We ran PBE on Sc2Nb2Al3GaSb4 (Cm) (remark: doubtful: it includes the strain energy of another functional's geometry) and found that its ScNbGa2Sb2–ScNbAl2Sb2 mixing energy (Amm2 endmembers as reference) is 16.73 meV/atom.